DFT results

Q: What does DFT (LDA) give for CaMgIn (P4/nmm, No. 129) (pressure: 4 GPa)?
A: The cell volume per atom is 24.1 Å³ per atom.

Q: What does DFT-PBEsol give for InAl2P3 (P3m1) (+1% biaxial strain in the (0001) plane)?
A: The computed electronic band gap is 1.25 eV.

Task: estimate the DFT-PBEsol result for MgHgSn$_{2}$As$_{4}$ (I$\bar{4}$, No. 82).
Answer: min. optical phonon freq. at Γ (imag. as negative) 34.14 cm^-1, mean κ$_{lat}$ (T = 300 K) 2.356 W/(m·K), lattice thermal conductivity perpendicular to the c axis at 300 K 2.510 W/(m·K) and Tr(κ$_{L}$)/3 at 300 K with zero isotopic mass variance 2.372 W/(m·K)

Task: estimate the DFT-HSE06 result for Al6P5As (P3m1) (at 1 GPa).
Answer: computed direct gap E$_{g}$,dir 3.018 eV

Q: What does SevenNet-0 (machine-learned potential) give for Nb4ZnC2S (P-6m2)?
A: The c$_{44}$ is 50.14 GPa, the Poisson's ratio (Hill) is 0.345, the polycrystalline longitudinal sound velocity is 5.459 km/s, the v$_{t}$ (polycrystal) is 2.656 km/s and the θ$_{D}$ from elastic constants is 363.8 K.

Task: estimate the DFT-HSE06 result for Ni$_{2}$Ag$_{2}$Zn (I4/mmm, No. 139).
Answer: computed electronic band gap 0.00 eV

Q: What does rVV10 give for ZrNb$_{2}$WS$_{8}$ (P3m1, No. 156)?
A: The bulk elastic modulus is 51 GPa.

Q: What does r2SCAN+D3(BJ) give for BaLa$_{2}$Se$_{4}$ (Fd$\bar{3}$m, No. 227)?
A: The average electronic part of the relative permittivity is 4.863, the orientationally averaged refractive index in the long-wavelength limit is 2.205 and the linear birefringence (e-ray index minus o-ray index) is 0.000.